Computed values

Crystal & Symmetry & System & Functional & Remark & Result \\
\hline
MgIn & C2/m, No. 12 & - & TPSS & doubtful & mean magnitude of the group velocity on the Fermi surface 10.98 10⁵ m/s \\
Ni2AuZn & I4/mmm & -2.25% biaxial strain in the (001) plane, other dimensions held & PBEsol & - & mean magnitude of the group velocity on the Fermi surface 3.118 10⁵ m/s; strain energy E_s 16.83 meV atom⁻¹; avg. in-plane stress (+ = tension) -9.674 GPa \\
CdSbAs & P3m1, No. 156 & - & r2SCAN & doubtful & mean magnitude of the group velocity on the Fermi surface 8.235 10⁵ m/s \\
InSb & P63/mmc, No. 194 & at 1 GPa & LDA & doubtful & mean magnitude of the group velocity on the Fermi surface 8.543 10⁵ m/s \\